Computed values

| formula | space group | theory | result |
|---|---|---|---|
| RbHfTiN3 | Cmcm, #63 | HSE06 hybrid DFT | calculated band gap 2.0 eV |
| Ca2LaSn | P4/mmm, #123 | r2SCAN meta-GGA | electrons outside the atoms per formula unit 0.29 |
| Rh2Ga9 | P2_1/c, #14 | r2SCAN meta-GGA | mean Bader basin volume (Rh) 18.5 Å³; mean Bader basin volume (Ga) 15.8 Å³ |
| Ti2Fe4Al3 | P-3m1, #164 | r2SCAN+SOC | magnetic anisotropy constant -0.20 MJ/m³; magnetic anisotropy energy -0.036 meV per magnetic atom; spin magnetisation 0.10 T |